- strontium bismuth manganese oxide SrBiMn₂O₆ (No. 107): r2SCAN+U total magnetic moment per atom 0.70 μ_B/atom
- Ba₈IrAg₂ intermetallic (No. 12): r2SCAN+rVV10 mean Bader effective charge Q_B of Ba 0.60 e, mean Bader effective charge Q_B of Ir -2.09 e, mean Bader effective charge Q_B of Ag -1.35 e
- barium gold antimonide BaAu₃Sb (No. 63): r2SCAN+rVV10 volume-normalized absorption cross section of a small nanosphere in water (400–700 nm) 21 μm²/μm³, volume-normalized absorption cross section of a small nanosphere in water (700–1350 nm) 4.9 μm²/μm³
- sodium iron indium oxide Na₃FeIn₂O₆ (No. 12): r2SCAN+U Fe-site V_zz 1.79 ×10²¹ V/m², (V_xx − V_yy)/V_zz at the Fe site 0.30, In-site V_zz 5.05 ×10²¹ V/m², (V_xx − V_yy)/V_zz at the In site 0.06, size of the In NMR quadrupolar coupling C_Q 94.3 MHz, frequency of the uppermost In NQR line 15.7 MHz
- calcium lanthanum cobalt germanide CaLaCo₂Ge₄ (No. 38): r2SCAN mean atomic volume 18.8 Å3/atom
- Zr₆RhBi intermetallic (No. 200): r2SCAN C11 192 GPa, C12 71.4 GPa, C44 17.4 GPa
- LaIr₂Al₃ intermetallic (No. 12): r2SCAN volume-normalized absorption cross section of a small nanosphere in water (400–700 nm) 20 μm²/μm³, volume-normalized absorption cross section of a small nanosphere in water (700–1350 nm) 4.6 μm²/μm³
- SrCrSn(PO4)3 (R-3): HSE06 magnitude of the largest Cr magnetic moment within atomic spheres 2.46 μ_B